Simulation summary

Compound & Symmetry & Case & Method & Calculated smallest direct gap [eV] \\
\hline
Ag2SiSe3 & Cmc21 & (1 0 0) slab, 18.0 Å thick layer & PBEsol & 1.014 \\
HfPt2S3Se3 & Cm & - & HSE06+D3 & 1.674 \\
Ga3AlPSb3 & P3m1 & (11-20) surface, 10.5 Å film & HISS+SOC & 1.657 \\
B3N2P & I-4m2 & (100) surface, 5.5 Å film & HSE06 & 2.418 \\
Na3H2I & - & film, in (100) orientation,, thickness t ≈ 9 Å (ordered-cell indices) & MS1 & 4.070 \\
ZnRe2O8 & P-3m1 & freestanding sheet, number of layers: 2 & HSE06+D3(BJ) & 5.436 \\
Ag2TlAsS4 & I222 & (0 1 0) slab, 10.1 Å thick layer & r²SCAN & 1.452 \\
BaScAuS3 & P21/m & (0 1 0) slab, 9.8 Å thick layer & HSE06 & 2.130 \\